Calculated properties

According to HSE06 on r2SCAN geometries, bulk AlAs (F-43m) in which 3.12% of the aluminum sites are occupied by tin (impurity density 6.8×10²⁰ cm⁻³) (neutral dopants in a periodic supercell, undoped r2SCAN lattice parameters, without SOC) (remark: this method missed its lab check; its carriers are neither clearly free nor bound) has a computed change in the band gap on doping (between the host-like band edges) of -0.024 eV.
At the HSE06 on r2SCAN geometries level, a Ga atom (neighbours O at 1.82, 1.83 and 1.84 Å; H at 1.59 Å; nearest metal In at 2.84 Å; 1.59 Å from the defect) at an O vacancy holding one H (charge +1; as H on metal; the missing O was bonded to 2 In, 1 Ga and 1 Zn; nearest metals Ga at 1.8 Å, Zn at 2.3 Å, In at 2.6 Å, In at 2.9 Å and In at 3.1 Å) in amorphous oxide with a metal composition of In:Ga:Zn = 3:1:1 (remark: such values missed their lab check; a learned potential made the glass) shows a quadrupole coupling C_Q of ⁷¹Ga of 16.9 MHz and a field-gradient asymmetry η of 0.36.
At the r2SCAN+rVV10 level, a gain peak (mostly the O-H stretch of hydrogen-bonded OH bonded to Si; the higher in wavenumber of 2 such) in the infrared difference spectrum (after less before, reacting groups only, field normal to the surface, 20 cm-1 line width) of the step Ge-O-H* + Hf(NMe2)4 → Ge-O-Hf(NMe2)3* + HNMe2 (earlier: GeCl4 binds at O-H and loses Cl as HCl, then H2O replaces the grafted group's Cl with OH, releasing HCl (three times)) on α-cristobalite SiO2(101) with 4.9 single silanols per nm² (1.6 nm² cell) (remark: not checked against measurements; the product may have lower forms) shows an infrared intensity gained (per cell, as that of one line of the same height) of 170 km/mol.
At the RPBE on r2SCAN geometries level, interstitial Rh in RuSi (Pm-3m) (remark: not checked against measurements) shows a solution energy (against bulk Rh) of 6.34 eV.
At the r²SCAN level, an O atom (bonded to 2 In and 1 Ga; 2.62 Å from the defect) at interstitial H (charge -1; as H on metal; nearest metals In at 1.9 Å, In at 1.9 Å, Zn at 2.3 Å, In at 2.7 Å and Ga at 3.3 Å) in amorphous oxide with a metal composition of In:Ga:Zn = 3:2:1 (remark: such values missed their lab check; a learned potential made the glass; usually not the lowest form at this charge) shows a quadrupole coupling C_Q of ¹⁷O of 4.28 MHz and a field-gradient asymmetry η of 0.88.
At the LDA level, a bilayer of GaSe-type In2SSe (S-In-In-Se from the bottom) in AbbA BaaB stacking (sites lettered from the bottom, anions in capitals) (remark: not checked against measurements) shows an interlayer spacing between the facing atomic planes of 2.906 Å, an electrostatic potential step (vacuum above minus below) of 328.2 mV, an interlayer shear mode of rigid layers of 13.5 cm-1 and an interlayer breathing mode of rigid layers of 27.1 cm-1.
According to HSE06 ΔSCF on r2SCAN+rVV10 geometries, a Ti atom (in C9H21O3Ti; bonded to 3 O, and to 2 O of the surface) of the adsorbed product of the step O-H* + Ti(OiPr)4 → O-Ti(OiPr)3* + iPrOH on amorphous HfO<sub>2</sub> with 6.7 OH groups/nm² (0.84 nm⁻² coverage) (remark: its lab check passed, but had no case like this; one small patch, and a learned potential made the glass; its calibration, in a metal, may not carry over; the product may have lower forms; less sure for a transition metal in a compound) has a core-level Ti 2p3/2 binding energy (from the vacuum level of the adsorbate-free surface, calibrated to one measured line) of 461.92 eV.
According to r2SCAN on HSE06 geometries, vanadium in an interstitial position neighboring an Au substitutional in Si (elemental silicon) (charge +1, spin 1/2, about C2v symmetry, nucleus: Si with 4 Si at 2.36 to 2.37 Å, 4.73 Å from the atom with the most spin, mean of 2 alike) (remark: the ground state is unsure; may be spin-contaminated; the isotropic part lacks core polarization) has an isotropic ²⁹Si hyperfine coupling a of 22.1 MHz and an axial ²⁹Si hyperfine coupling b (A∥ = a + 2b) of 3.74 MHz.